DFT results

* amorphous Si3N4 surface with 4.3 NH2 nm⁻² and 4.3 NH nm⁻², dicarbonyl(methylcyclopentadienyl)(nitrosyl)molybdenum adsorbed on a full inhibitor layer of acetic acid (bound by AcOH + NH2* → C2H3O2* + NH3; 4.3 per nm²), in-plane cell area 1.16 nm², pressure of the gas 10 Pa: transition-state theory on ωB97M-V//r²SCAN+rVV10 (remark: not checked against measurements; one patch of a glass that a learned potential made; the slab has a lower form; with estimated vibrations) log10 of the equilibrium fractional coverage of the molecular (non-dissociated) precursor state at 250 °C, ignoring its reactions -5.1
* the aqueous cleavage of the B-O bond of [B(OH)F2-OSiH3]⁻ (a cluster model of borosilicate glass) by water, 3 further explicit waters, in pure water, an alternative to the lowest path found, dissociative path: LC-ωPBE-D3(BJ)/SMD//B3LYP-D4 (remark: this method missed its lab check; rough, as a constrained structure stands in for a saddle) activation free energy at 25 °C (largest rise from the reactants or any earlier minimum) 114.4 kJ/mol
* interstitial Cl in amorphous InGaZnO4 (cooled at 3 K/ps), at a site where it rests at charge -1 as a chloride ion, with Cl bonded to In at 2.64 Å, Ga at 2.65 Å, Fermi level at the conduction band minimum, against ½Cl2: HSE06 (remark: a learned potential made the glass; not checked against measurements; one site in one model) energy required to form the defect in charge state -1 -0.90 eV
* gaseous Re(NMe2)⁻, sextet, anion of: (dimethylamido)rhenium: PBE0-D3(BJ)//ωB97X-D3(BJ) E_elec(S = 3/2) − E_elec(S = 5/2) 0.45 eV
* a 4-layer stack of WS2 in AbA BcB AbA BaB stacking, sites lettered from the bottom, anions in capitals: optB86b-vdW (remark: not checked against measurements) valence band edge E_v relative to the vacuum above the top surface -5.325 eV, conduction band minimum relative to the top vacuum level -4.184 eV
* the aqueous cleavage of the Al-Sb bond of Al(OH)2(H2O)-SbH2 (a cluster model of AlSb) by HCl, 3 further explicit waters, etchant at 1 mol/L, its parts already together, a path on which the metal first binds the new group: PBE0-D3(BJ)/SMD//B3LYP-D4 (remark: this method missed its lab check; the metal has fewer neighbors than in many solids, so may react far more easily than its film; the metal may hold too few waters; ωB97M-V's barriers on metals are below measured ones) activation free energy at 25 °C (largest rise from the reactants or any earlier minimum) 38.9 kJ/mol, base-10 logarithm of the per-bond Eyring rate in s⁻¹ at 25 °C and a pre-associated etchant concentration of 1 mol L⁻¹ 6.0
* alpha-quartz SiO2, (Cu_i + C_O) complex, charge +1, spin 1, about C1 symmetry, nucleus: O with 2 Si at 1.65 to 1.66 Å and 1 Cu at 2.11 Å, 3.56 Å from the atom with the most spin: HSE06 (remark: the ground state is unsure) ¹⁷O isotropic hyperfine coupling constant -4.27 MHz, A_dip(¹⁷O) (A∥ = A_iso + 2A_dip) -1.39 MHz, net spin within the atom's Voronoi cell 0.015 electrons, s-orbital spin population in the atom's PAW sphere 0.001 electrons, local p-channel spin population (PAW-sphere projection) 0.011 electrons
* a-HfO2 with an OH site density of 6.7 sites/nm², MoCl5 adsorbed on a full inhibitor layer of bis(dimethylamino)dimethylsilane (bound by SiMe2(NMe2)2 + H* → SiC4H12N* + C2H7N; 1.7 per nm²), in-plane cell area 1.19 nm²: r²SCAN+rVV10 (remark: one patch of a glass that a learned potential made) shortest Cl–H distance between the molecule and the surface (Cl in the molecule, H in the surface) 2.35 angstrom, z-position of the precursor Mo relative to the top heavy atom of the undisturbed layer -0.6 angstrom, Bader net charge of the adsorbate -0.40 e